CaMoO3 [P21/c] / r2SCAN+U / maximum sphere-projected spin moment: 1.05 Bohr magnetons / average spin splitting in the highest 1 eV of occupied states: 0.016 eV / average spin splitting in the lowest 1 eV of unoccupied states: 0.022 eV / E(best non-AM order) − E(best AM order): 14 meV per magnetic atom
Ca4 Fe1 O24 Si8 Zn3 [P1] / r2SCAN+U / Zn 3d electron count per atom (filled states): 10 / band center ε_3d − E$_{VBM}$ of occupied Zn states: -5.60 eV / Fe 3d electron count per atom (filled states): 6.2 / band center ε_3d − E$_{VBM}$ of occupied Fe states: -3.26 eV / Si 3p electron count per atom (filled states): 0.9 / band center ε_3p − E$_{VBM}$ of occupied Si states: -6.74 eV
Au3 Bi2 K3 [R$\bar{3}$m] / r2SCAN+rVV10 / shortest Au–Bi bond length: 2.78 Å / shortest K–K distance: 3.38 Å / shortest K–Bi bond length: 3.50 Å
At4 Fr1 Rb3 [Cmmm] / r2SCAN+rVV10 / Rb 4p electron count per atom (filled states): 6.0 / band center ε_4p − E$_{VBM}$ of occupied Rb states: -9.87 eV / At 6p electron count per atom (filled states): 5.7 / band center ε_6p − E$_{VBM}$ of occupied At states: -0.47 eV
ordered MoSe$_{1.5}$S$_{0.5}$ [P3m1] / r2SCAN+rVV10 / m$_e$* (DOS): 2.3 m₀ / effective density of states in the conduction band at 300 K: 8.6e+19 per cm³ / E$_{CB2}$ − E$_{CB1}$: 0.45 eV / hole effective mass: 0.96 m₀ / m$_h$* (DOS): 0.96 m₀ / effective density of states in the valence band at 300 K: 2.4e+19 per cm³
AsP [P21/m] / r2SCAN+rVV10 / C$_{44}$: 58.9 GPa / C$_{55}$: 10.1 GPa / C$_{66}$: 9.1 GPa / C$_{15}$: -0.2 GPa / C$_{25}$: -1.7 GPa / C$_{35}$: -0.3 GPa
Al1 Fe1 Ir2 [Fm$\bar{3}$m] / DFT (r2SCAN) / absorptive part of the interband relative permittivity at 3 eV: 20 / absorptive part of the interband relative permittivity at 5 eV: 8.4
BiOS [I4/mmm] / r2SCAN with spin–orbit coupling / magnitude of the valence-band spin splitting: 0.00 meV / spin-splitting parameter α of the valence band: 0.00 eV Å / spin splitting Δ$_{CB}$: 0.00 meV / coefficient α of the linear-in-k spin splitting in the conduction band: 0.00 eV Å